monoclinic Cs₂TeO₂F₄ (No. 12) by r²SCAN+D4 -> m_e* 0.80 m₀
cubic BaRa₃Te₄ (No. 221) by DFT (PBEsol) -> m_e* 0.37 m₀